Calculated properties

[ωB97M-V/SMD//B3LYP-D4] reaction in water in which H₂O₂ oxidizes the Si–C bond of Si(OH)₂F-CH₃ (a molecular model of an organosilicate low-k material), stepwise oxidation mechanism, 3 additional explicit waters, etchant concentration 1 mol/L (remark: this method missed its lab check): ΔGRC relative to isolated reactants (T = 25 °C) = 20.0 kJ mol⁻¹, ΔG(INT) vs. separated reactants (adduct, 25 °C) = 79.7 kJ mol⁻¹, free energy of the product complex with respect to the isolated reactants at 25 °C = -313.9 kJ mol⁻¹
[harmonic transition-state theory on r2SCAN+rVV10//rev-vdW-DF2] dissociation of adsorbed SiH₃CH₃ into SiH₂CH₃* and H* on Si-terminated NiSi₂(111) bearing 7.8 CO per nm², lateral cell area: 1.15 nm² (remark: the same calculation in rev-vdW-DF2 missed its lab check on clean surfaces' barriers; an adsorbed state may be short-lived; the layer has a lower arrangement that the search missed; the surface itself rearranges; the layer is metastable): log10 of the forward rate constant in s⁻¹ at 200 °C = 6.5, log10 of the forward rate constant in s⁻¹ at 300 °C = 7.3, log10 of the forward rate constant in s⁻¹ at 400 °C = 7.9
[ωB97M-V/C-PCM//B3LYP-D4 with no outer waters and a literature proton hydration energy] aqueous acid–base equilibrium [Ag(C₂HO₄)(H₂O)₂] ⇌ H⁺ + [Ag(C₂O₄)(H₂O)₂]⁻, ligand, in any protonation state: oxalate (remark: the same calculation in ωB97M-V/SMD missed its lab check): pK_a at 25 °C = 6.0
[ωB97M-V//ωB97X-D3(BJ)] product complex of the gas-phase abstraction Pt(CH3)3Cp + O → Pt(CH2)(CH3)2Cp + OH, triplet multiplicity (remark: not checked against measurements): relative enthalpy at 298 K (vs. separated reactants) = -38.4 kJ mol⁻¹
[DFT-PBEsol] monoclinic Hf₀.₅Zr₀.₅O₂ of space group P21/c doped with Al at a 6.25% cation-site fraction and H at a 3.12% anion-site fraction, σ = 0, single SQS configuration, Hf₁₅Zr₁₅Al₂O₆₂H₂ (remark: not checked against measurements): shortest pseudocubic lattice parameter = 5.114 Å, second-longest pseudocubic lattice parameter = 5.156 Å, pseudocubic long-axis length = 5.268 Å
[DFT-HSE06] monoclinic HfO₂, scandium–nitrogen complex (ScHf–NO), charge +1, spin 1/2, on the O site with 3 Hf at a mean 2.08 Å, about C1 symmetry, nucleus: O with 3 Hf at 2.05 to 2.11 Å, 2.72 Å from the atom with the most spin: local p-channel spin population (PAW-sphere projection) = 0.023 electrons
[HISS] As dangling bond (backed by two Ga and one As) with added OH near the interface of Al2O3 on As-terminated GaAs(001), bottom As-terminated (001) GaAs/Al₂O₃ interface #2, site 1.2 Å into GaAs (remark: one site in one model; the site was built around H, so may be tight; a lower structure may be missing; the passivant also bonds to other atoms; a nearby site is lower; a lower state of another sort isn't counted; not checked against measurements): binding energy of OH at the defect relative to a free OH radical (positive if bound), same charge -1 before and after = 2.11 eV
[DFT-HSE06] Ge vacancy with added 3 H near the interface of pseudomorphic Si0.5Ge0.5 on Si(001), z = 3.5 Å into Si₀.₅Ge₀.₅, with z = 0 at interface 1 (remark: one site in one model; not checked against measurements): defect passivation energy with a reservoir of H₂ molecules and a mid-gap Fermi level in Si₀.₅Ge₀.₅ (negative for an exothermic reaction) = -1.42 eV
[DFT-r2SCAN] a-GaZnO (Ga:Zn = 5:1), O atom (bonded to 3 Ga; 3.19 Å from the defect) at an O vacancy holding one H (charge -1; as H on metal; the missing O was bonded to 3 Ga; nearest metals Ga at 1.6 Å, Ga at 1.7 Å, Ga at 2.2 Å, Ga at 3.2 Å and Ga at 3.3 Å) (remark: not checked against measurements; a learned potential made the glass; metals trap two of the electrons; without the cell's charged background, about 0.2 eV higher per unit of positive charge; with the core hole its sign may differ): O 1s binding energy shift in the initial-state approximation, relative to the O mean in the pristine film = -0.10 eV, initial-state O 1s core-level binding energy shift relative to the same atom in the defect-free structure = -0.07 eV
[DLPNO-CCSD(T)/CBS//B3LYP-D4 plus ωB97M-V/SMD solvation] Si–N bond-breaking reaction of SiH(OH)₂-NHSiH₃ (a cluster representing silicon nitride) with F⁻ and NH₄⁺ in water, with 3 extra water molecules treated explicitly, 1 mol L⁻¹ preassembled etchant, via an associative pathway (remark: this method missed its lab check; ωB97M-V's Si-N barriers are far below those from measured etch rates): overall free-energy barrier ΔG‡ (25 °C, largest climb from the reactants or any earlier minimum) = 63.2 kJ mol⁻¹, log10(k_Eyring/s⁻¹) per bond at 25 °C with 1 mol/L pre-associated etchant = 1.7
[rev-vdW-DF2] SiH₂ on Si-terminated Mo₃Si(110) with 5.9 O atoms per nm² preadsorbed, lateral cell area: 1.35 nm² (remark: the layer rearranges into a higher form than its reference, and a lower one may exist): shortest Si(adsorbate)–Si(surface) bond length = 2.40 Å, shortest Si–Mo bond length between adsorbate and surface = 2.46 Å, shortest H–Mo bond length between adsorbate and surface = 1.81 Å, longest Si-H bond length in the adsorbate = 1.77 Å
[DD-r2SCAN] HfSiO4 [I41/amd], F on O's site next to Ti on Hf's site, in its lowest form at each charge (remark: the supercell may bias an open shell's anisotropy; not checked against measurements): minimum principal component of the elastic dipole tensor for q = 0 (positive = expansive) = -5.5 eV, middle principal value of the elastic dipole tensor Pij at q = 0 (positive = expands the crystal) = -1.0 eV, highest principal component of the elastic dipole tensor, P_max (charge state 0, positive for expansion of the host) = 2.8 eV